First-principles data

crystal & system & functional & remark & result \\
\hline
H-covered Si(001)-2×1 & reaction GeCl4(g) + H* → GeCl3* + HCl(g) (exchange with a surface group; the two bonds swap partners) at a surface Si atom, 2.36 nm² cell & ωB97M-V//r2SCAN+rVV10 & not checked against measurements & E$_{ads}$ of the unreacted molecule (negative = bound) -0.42 eV; ΔE$_{rxn}$ from the separated reactants to the separated products -0.33 eV; reaction energy excluding product desorption (separated reactants to adsorbed products) -0.49 eV; ΔE$_{des}$ of the gaseous product 0.15 eV \\
OH-covered amorphous SiO$_{2}$ (4.1 nm⁻²) & etch step (*O)2SiF(OH) + HF(g) → (*O)2SiF2 + H2O(g) (HF replacing OH), initial first coordination shell of one Si: F at 1.59 Å and O at 1.59, 1.61, 1.63 Å, in-plane cell area 1.45 nm² & HSE06-D3(BJ)//r2SCAN+rVV10 & not checked against measurements; one patch of a glass that a learned potential made; one site of one small amorphous model; the reference surface relaxed to a lower form; the surface is metastable, as it has a lower form & adsorption energy E$_{ads}$ prior to reaction, with negative values for exothermic adsorption -0.44 eV; ΔE$_{rxn}$ (separated reactants → separated products) -0.16 eV; E(adsorbed products) − E(separated reactants) -0.45 eV; energy change on desorption of the gaseous product 0.29 eV \\